Simulation summary

| Compound | Case | Theory | Remark | Result |
|---|---|---|---|---|
| a free-standing (-111) film of 6 cation layers cut from monoclinic (P21/c) Hf0.5Zr0.5O2 | Hf and Zr in alternate planes, bare, doped with 1 Be for Hf and 1 O vacancy per 44 Å² cell, dopants in the outermost cation layer | r2SCAN+rVV10 | not checked against measurements | solution energy per beryllium atom from wurtzite BeO, releasing monoclinic HfO2 1.077 eV per Be; ΔE_vac(doped) − ΔE_vac(undoped) with ΔE_vac taken as dopant-side face minus far face 0.27 eV |
| cubic MgO (100) slab model (rock salt, Fm-3m, 7 cation layers, no substrate) | 3×3 cell, bare, doped with 1 Be for Mg per 79 Å² cell, dopants in the second cation layer | r2SCAN on r2SCAN+rVV10 geometries | not checked against measurements | solution energy (taking up wurtzite BeO and giving off rock-salt MgO) 1.665 eV per Be; ΔE_vac(doped) − ΔE_vac(undoped) with ΔE_vac taken as dopant-side face minus far face -0.32 eV |
| freestanding (0001)-oriented film of wurtzite ZnO (P63mc, 7 cation layers thick) | 2×2 cell, with 2 × (OH⁻ added on the positive face and H⁺ added on the negative face), doped with 1 Be for Zn per 36 Å² cell, dopants in the outermost cation layer at the polarization's positive face | r2SCAN+rVV10 | not checked against measurements | solution energy (taking up wurtzite BeO and giving off wurtzite ZnO) 0.543 eV per Be |